DFT results

Within PBE0, rock-salt YbS (space group Fm-3m, No. 225) (remark: of the electrons alone, at long wavelengths) is found to have a refraction index of 2.46 and an optical birefringence of 0.000.

Within HSE06+D3, chalcopyrite CuGaSe2 is found to have a Debye characteristic temperature of 284 K. In the lab, it shows a Debye temperature of 275 K (chalcopyrite).